{"formula": "monoclinic zirconium(IV) oxide", "case": "point defect Bi_Zr", "xc": "r2SCAN with HSE06 band edges", "remark": "further charges may be stable", "transition level above valence band (+1/-1) [eV]": 1.97, "transition level below conduction band (+1/-1) [eV]": 3.24}
{"formula": "Au2(Se2O5)(SeO3)2", "sg": "No. 15", "case": "point defect N_O, site 8f at 0.1 0.01 0.5", "xc": "HSE06", "remark": "further charges may be stable", "transition level above valence band (+3/+2) [eV]": 0.53, "transition level below conduction band (+3/+2) [eV]": 2.45, "transition level above valence band (+2/0) [eV]": 0.85, "transition level below conduction band (+2/0) [eV]": 2.13, "transition level above valence band (0/-1) [eV]": 2.35, "transition level below conduction band (0/-1) [eV]": 0.63}